Simulation summary

According to r2SCAN+rVV10, a surface O atom (bonded to 2 Zr, and to Zr of the adsorbate; 0.4 Å below the adsorbate-free surface's top heavy atom) beside the adsorbed product of the step (O)2Zr(NMe2)2* + H2O → (O)2Zr(NMe2)(OH)* + HNMe2 (earlier: Zr(NMe2)4 binds at O-H and loses NMe2 as HNMe2, then the grafted group loses NMe2 as HNMe2 to another O-H) on hydroxylated monoclinic ZrO2(-111), with 4.5 bridging OH per nm² (coverage 0.75 per nm²) (remark: the product may have lower forms) has a min. O-Zr bond distance of 2.03 Å, a largest bond length d(O–Zr) of 2.23 Å and an oxygen–zirconium bond distance to the adsorbate of 2.05 Å.